When Ta2Se [P4/nmm] is calculated with vdW-DF-cx, the total magnetic moment per atom is 0.00 μB/atom. When CaNiGe [Pnma] is calculated with DFT (r2SCAN), the total magnetic moment per atom is 0.00 μB/atom.